A surface Ti atom (bonded to 5 O, and to F of the adsorbate; 0.4 Å below the adsorbate-free surface's top heavy atom; one of 2 alike) beside reacted XeF2 (split into Xe (with no bond to the surface) and 2 × F (on Ti)) on clean anatase TiO2(101) (adsorption density 0.86 nm⁻²) was studied in r2SCAN+rVV10 (remark: other products may be lower), where its shortest bond length Ti-O equals 1.81 Å, its longest bond length Ti-O equals 2.15 Å and its bond length Ti-F (to the adsorbate) equals 1.77 Å.